First-principles data

compound	symmetry	case	theory	result
MgZn3O4	No. 156	uniaxial strain ∥ [1-100]: +0.8%	rigid-ion Morse (force field)	strain-induced change in total energy 0.229 meV/atom; stress along the uniaxial loading direction (positive for tension) 0.783 GPa
wurtzite BAs	P63mc	-	PET-OMAD-S (machine-learned potential)	energy difference ΔE with respect to the zincblende phase 11.61 meV/atom